Calculated properties

r²SCAN molecular dynamics predicts that the recoil ejection of Cu from the surface of clean Cu(111) surface after addition of 9.1 F/nm² (kick along the outward normal to the Cu atom, which has 9 Cu-Cu and 2 Cu-F bonds to the surface and lies 1.33 Å below the highest atom, 0.66 nm² cell at 0 K, one trajectory after a recoil of 5.908 eV) (remark: may be off, as the trajectory didn't conserve energy well) has a Cu restoring force (t = 112.27 fs) of 1.08 eV/Å, a Cu restoring force (t = 135.15 fs) of 0.94 eV/Å and a Cu restoring force (t = 167.84 fs) of 0.42 eV/Å.